Computed values

NaAg₃Bi₂Ni₄V₆O₂₄ in C2/c, no. 15, temperature: 200
functional: r2SCAN+U
share of the heat-carrying phonons' scattering that is by four-phonon collisions at 200 K by the Boltzmann equation in r2SCAN+U: 14.7 %
free path beyond which half of the heat is carried at 200 K by the Boltzmann equation in r2SCAN+U: 6.2 nm